Pb5Se4Te [Immm], (001) surface, 10.9 Å film by GGA-PBEsol → surface energy 0.49 J/m^2
ordered Zn0.25Cd0.75SiAs2 [C2] by GGA-PBEsol → formation energy from the elements -0.10 eV per atom
TeSO4 [Cc], neutral Li interstitial, 24-atom cell by TASK → net magnetic moment of the simulation cell (spin only) 1 μ_B, highest spin magnetic moment among all atomic sites 0.509 μ_B
Hf3Se [I-4], (100) surface, 10.8 Å film by MVS → DOS near EF (about ±0.2 eV) 0.741 states/eV per atom
CoNiCu6 [R3m], (11-20)-oriented surface, 5.0 Å slab by GGA-PBEsol → workfunction 4.53 eV
Fe4Pd3Ni [C2/m], (010)-oriented surface, 4.1 Å slab by HSE → net magnetic moment μ 1.87 μB/atom
PdZnF6 [R-3], (11-20) surface, 12.5 Å film by HSE → calculated minimum vertical band gap 2.825 eV
Na2In2SiS6 [Cc], I_S (site 1 of 6), 1 of 24 replaced by DFT-LDA (remark: doubtful: it includes the strain energy of another functional's geometry) → ΔE_sub 1.31 eV
W2RuPt [I4/mmm], (100)-oriented surface, 5.8 Å slab by r²SCAN → surface energy 3.49 J/m^2
MgSn7O8 [Amm2], two-dimensional crystal, 1 monolayer by SevenNet-0+D3(BJ) (machine-learned potential) → formation energy from the elements -1.41 eV per atom
BaPdAgZn [R3m], (11-20)-oriented surface, 4.5 Å slab by rev-vdW-DF2 → workfunction 3.53 eV
Au3Cu2Ge [P4/mmm] by GGA-PBEsol → DOS near EF (about ±0.4 eV) 0.326 states/eV per atom